## BiAl2S4 in P4/nnc
r2SCAN meta-GGA results
in-plane (ab) hole effective mass: 2.0 m_0
c-axis hole mass m_h,c: 0.76 m_0

## rhombohedral AgZr₃S₆ in R3̄, rhombohedral
r2SCAN meta-GGA results
unscreened Drude plasma frequency ħω_p: 2.30 eV
unscreened plasma energy (minimum over polarisation directions): 1.08 eV
energy of the lowest plasmon mode: 1.03 eV
spectral width of the transmission window above the plasmon: 0.75 eV
solar-weighted absorptance of an optically thick sample: 70 %
visible light transmittance of a 10 nm film: 46 %

## C26H32N2O2 in P1
r²SCAN+rVV10 results
closest C–H contact distance: 1.08 angstrom
closest C–N contact distance: 1.33 angstrom
closest C–O contact distance: 1.35 angstrom
C–C nearest-neighbor distance: 1.38 angstrom

## monoclinic CdVI₄ in C2/m, monoclinic
r²SCAN+U+rVV10 results
volume per atom: 34.3 Å³ per atom

## triclinic NaBrO₂·3H₂O in P1̄, triclinic
r²SCAN+rVV10 results
effective mass of holes at 6° to the ac-plane normal: 3.1 m_0
hole effective mass along a direction 4° from [101̄]: 6.2 m_0
hole effective mass along a direction 24° from [101]: 15 m_0

## LaY3Cu4 in P4/mmm
r2SCAN meta-GGA results
color coordinate L*: 71
a* coordinate in CIELAB color space: 1
CIELAB b*: 7
chroma (C*_ab): 7

## orthorhombic arsenic monoselenide in P2₁2₁2₁, orthorhombic
r²SCAN+rVV10 results
E_f: 0.00 eV atom⁻¹
experiment: As4Se4 (monoclinic, P21/c): formation enthalpy -154 kJ/mol (298.15 K)

## orthorhombic KNa₂BO₃ in Pmmn, orthorhombic
r2SCAN meta-GGA results
average net Bader charge per K atom: 0.83 e
average net Bader charge per Na atom: 0.86 e
average net Bader charge per B atom: 2.37 e
average net Bader charge per O atom: -1.65 e

## L12 UTl₃
r2SCAN meta-GGA results
per-atom electron population of the occupied Tl(6p) states: 1.7
mean energy of the filled thallium 6p states measured from the Fermi level: -2.71 eV

## orthorhombic TiPdPt₄ in Cmmm, orthorhombic
r2SCAN meta-GGA results
resistivity–mean free path product along the worst axis: 15.6 ×10⁻¹⁶ Ω m²

## monoclinic K₃CePa₂Te₆ in C2/m, monoclinic
r²SCAN+rVV10 results
volume per atom: 36.4 Å³ per atom

## orthorhombic La₂ZnAl₃ in Fmmm, orthorhombic
r2SCAN meta-GGA results
⟨V_Bader⟩(La): 24.4 Å^3
⟨V_Bader⟩(Zn): 24.7 Å^3
⟨V_Bader⟩(Al): 24.4 Å^3

## hexagonal TiNb₂AlB₈ in P6/mmm, hexagonal
r2SCAN meta-GGA results
modulus of rigidity (G): 192 GPa
Young modulus: 460 GPa
Poisson's ratio: 0.20
theoretical density: 5.41 g/cm3
bulk modulus B: 248 GPa
universal elastic anisotropy index: 0.54

## tetragonal YbCoIn₅ in P4/mmm, tetragonal
r2SCAN meta-GGA results
reflectivity for light of wavelength 450 nm: 64 %
reflectivity for light of wavelength 550 nm: 67 %
reflectivity for light of wavelength 633 nm: 66 %
reflectivity for light of wavelength 650 nm: 66 %

## hexagonal La₂Ni₃Ga in P6₃/mmc, hexagonal
r2SCAN meta-GGA results
remark: metallic, and in good metals electrons carry most of the heat
ratio of bulk modulus to shear modulus: 5.38
v_l: 3.86 km s⁻¹
v_t: 1.49 km s⁻¹
average sound speed v_avg: 1.69 km s⁻¹
Debye temperature T_D: 184 K
minimum lattice thermal conductivity: 0.51 W/(m·K)

## CaAgF3 in Pnma
r²SCAN with spin–orbit coupling results
valence-band spin splitting: 0.00 meV
valence-band spin-splitting constant: 0.00 eV Å
spin-splitting energy ΔE (CB): 0.00 meV
k-linear conduction-band spin-splitting coefficient: 0.00 eV Å

## orthorhombic TmNiGe₂ in Cmcm, orthorhombic
r2SCAN meta-GGA results
stiffness matrix element C44: 60.3 GPa
stiffness matrix element C55: 51.7 GPa
stiffness matrix element C66: 36.7 GPa

## K2Li2USe4 in C2/m
r²SCAN+rVV10 shifted to the HSE06 gap results
calculated excess of the optical onset over the energy gap: 0.43 eV
threshold energy for direct absorption of 10 per micrometer: 3.18 eV
direct optical absorption coefficient α at λ = 589 nm: 0.00 per μm
ideal solar cell efficiency η (thickness L = 0.5 μm, direct absorption): 7.5 %

## monoclinic copper(II) tetrafluoroborate in C2/m, monoclinic
r²SCAN+rVV10 shifted to the HSE06 gap results
index of refraction along b at a wavelength of 589 nm: 1.36
n (λ = 589 nm, E at 37° to a): 1.39
refractive index at 589 nm at 51° to the c axis: 1.42

## triclinic Sr(OH)Br·4H₂O in P1̄, triclinic
r²SCAN+rVV10 results
per-atom electron population of the occupied O(2p) states: 5.1
occupied O 2p band centre relative to the VBM: -3.66 eV
per-atom electron population of the occupied H(1s) states: 0.4
occupied H 1s band centre relative to the VBM: -6.63 eV
per-atom electron population of the occupied Br(4p) states: 5.7
occupied Br 4p band centre relative to the VBM: -0.54 eV

## tetragonal IrZnIn₄ in I4/mcm, tetragonal
r2SCAN meta-GGA results
calculated band gap with SOC: 0.00 eV

## hexagonal Rb₂SnSi₃O₉ in P6₃/m, hexagonal
HSE06 hybrid DFT results
calculated bandgap energy: 5.94 eV

## tetragonal TiPd₂Cu in P4/mmm, tetragonal
r2SCAN meta-GGA results
unscreened plasma frequency: 4.16 eV
√⟨v_F²⟩: 4.68 ×10⁵ m/s
bulk resistivity × electron mean free path: 13.9 ×10⁻¹⁶ Ω m²
ω_p,min: 3.67 eV
largest principal plasma frequency: 4.38 eV
figure of merit ρλ along the optimal transport axis: 12.0 ×10⁻¹⁶ Ω m²

## tetragonal LaY₆In in P4/mmm, tetragonal
r2SCAN meta-GGA results
Re(ε) at 633 nm: -4.4
dielectric loss factor ε″ at 633 nm wavelength: 16

## monoclinic Mg₂Au₉ in C2/m, monoclinic
r2SCAN meta-GGA results
stiffness matrix element C11: 177 GPa
stiffness matrix element C12: 121 GPa
stiffness matrix element C13: 103 GPa
stiffness matrix element C22: 165 GPa
stiffness matrix element C23: 118 GPa
stiffness matrix element C33: 185 GPa

## CoSn2 in I4/mcm
r2SCAN meta-GGA results
average net Bader charge per Co atom: -0.37 e
average net Bader charge per Sn atom: 0.19 e

## monoclinic FrCoP in C2/m, monoclinic
HSE06 hybrid DFT results
maximum magnitude of the atomic-sphere moment μ(Co): 0.47 μ_B

## rhombohedral Cs₃Y₃NpSe₈ in R3̄m, rhombohedral
r²SCAN+rVV10 results
depth of the opposite-spin VBM below the overall VBM: 0.19 eV
opposite-spin CBM relative to the overall CBM: 0.81 eV

## monoclinic TlTi₅Se₈ in C2/m, monoclinic
r2SCAN meta-GGA results
DOS(E_F) (with SOC): 0.36 per eV per atom

## orthorhombic NH₄CuPO₄·H₂O in Pmn2₁, orthorhombic
r²SCAN+U+rVV10 results
magnetization M: 0.07 μ_B/atom

## MoNi3Pd3 in P63/m
r2SCAN meta-GGA results
unscreened plasma frequency: 2.20 eV
√⟨v_F²⟩: 2.14 ×10⁵ m/s
bulk resistivity × electron mean free path: 24.2 ×10⁻¹⁶ Ω m²
ω_p,min: 2.13 eV
largest principal plasma frequency: 2.33 eV
figure of merit ρλ along the optimal transport axis: 22.0 ×10⁻¹⁶ Ω m²

## Ba2AgGe2Si in Fmmm
r2SCAN meta-GGA results
wavelength of the reflectance dip: 420 nm
R at the reflectance dip: 38 %